DFT results

| Compound | Symmetry | Functional | Remark | Result |
|---|---|---|---|---|
| TlCo(SO4)2 | C2/m | r²SCAN+U | - | average on-site plus induced spin moment μs per Co 4 μ_B |
| BaCrO8P2 | C2/m | r²SCAN+U | - | average on-site plus induced spin moment μs per Cr 2 μ_B |
| NSb2Sc2Ti2 | I4/mmm | r²SCAN | - | average on-site plus induced spin moment μs per Ti 0.85 μ_B |
| Al2V3W3 | R32 | r²SCAN | - | average on-site plus induced spin moment μs per V 0.28 μ_B |
| NiPt4Rh5 | P4/mmm | r²SCAN | - | average on-site plus induced spin moment μs per Ni 0.79 μ_B |
| CrTi4Zn3 | P4/mmm | r²SCAN | With all its spins parallel, the crystal lies 38 meV per spin above this order in r2SCAN, which is far more than in the model. So its spins don't follow the model, and none of these values can be relied on | average on-site plus induced spin moment μs per Cr 1.05 μ_B |
| F2O7Te2V2 | P-1 | r²SCAN+U+rVV10 | - | average on-site plus induced spin moment μs per V 1 μ_B |
| AgTeO4 | Pca21 | r²SCAN | - | average on-site plus induced spin moment μs per Ag 0.70 μ_B |
| Ca3Ni6Pd2Pt | R-3m | r²SCAN | - | average on-site plus induced spin moment μs per Ni 0.48 μ_B |
| BaPdRhO6 | P312 | r²SCAN | - | average on-site plus induced spin moment μs per Rh 3 μ_B |
| ScCo2NiB | P4/mmm | r²SCAN | - | average on-site plus induced spin moment μs per Co 0.90 μ_B |
| MgMn2O6W | P2_1/c | r²SCAN+U | - | average on-site plus induced spin moment μs per Mn 5 μ_B |
| szomolnokite (FeSO4·H2O) | C2/c | r²SCAN+U | - | average on-site plus induced spin moment μs per Fe 4 μ_B |
| CsFeGdO3 | P2_1/m | r²SCAN | - | average on-site plus induced spin moment μs per Gd 6.96 μ_B; average on-site plus induced spin moment μs per Fe 3.9 μ_B |
| LaCr2Si2C | P4/mmm | r²SCAN | - | average on-site plus induced spin moment μs per Cr 1.65 μ_B |
| LiRh | P-6m2 | r²SCAN | - | average on-site plus induced spin moment μs per Rh 0.35 μ_B |